First-principles data

According to r2SCAN+rVV10, BiMnSe$_{2}$ (R$\bar{3}$m) has a density of states at the Fermi level of 0.42 per eV per atom.
According to DFT-r2SCAN, BaMg$_{5}$ (P6/mmm) has a density of states at the Fermi level of 0.56 per eV per atom.
At the r2SCAN+rVV10 level, Sb$_{17}$S$_{27}$ (P1) shows a density of states at the Fermi level of 0.16 per eV per atom.
At the DFT-r2SCAN level, Hf3Cu4 (I4/mmm) shows a density of states at the Fermi level of 0.37 per eV per atom.
At the DFT-r2SCAN level, TiNiAl (P$\bar{6}$2m) shows a density of states at the Fermi level of 0.53 per eV per atom.
At the DFT-r2SCAN level, HfTi$_{2}$Al$_{3}$ (Cmmm) shows a density of states at the Fermi level of 0.61 per eV per atom.
According to DFT-r2SCAN, SrAuZn$_{2}$Al (Imm2) has a density of states at the Fermi level of 0.49 per eV per atom.
According to DFT-r2SCAN, Y8IrAg2 (C2/m) has a density of states at the Fermi level of 0.65 per eV per atom.
According to DFT-r2SCAN, SrPdAsO$_{6}$ (P312) has a density of states at the Fermi level of 0.32 per eV per atom.
At the DFT-r2SCAN level, Cu2PtAl (I-4m2) shows a density of states at the Fermi level of 0.32 per eV per atom.
According to DFT-r2SCAN, ZrNbAs (Pmmn) has a density of states at the Fermi level of 0.52 per eV per atom.
At the DFT-r2SCAN level, VRhIr (Cmcm) shows a density of states at the Fermi level of 0.97 per eV per atom.
At the DFT-r2SCAN level, AgIn$_{3}$Sn (Fmmm) shows a density of states at the Fermi level of 0.40 per eV per atom.
At the DFT-r2SCAN level, MgAu8Al2 (P-1) shows a density of states at the Fermi level of 0.21 per eV per atom.
At the DFT-r2SCAN level, Chevrel phase CaMo$_{6}$Se$_{8}$ shows a density of states at the Fermi level of 0.55 per eV per atom.
At the DFT-r2SCAN level, NbRuAs (Pnma) shows a density of states at the Fermi level of 0.24 per eV per atom.